{"formula": "(100) Pd5Rh4 surface", "sg": "I4/mmm", "xc": "r²SCAN", "surface energy [J/m²]": 2.1}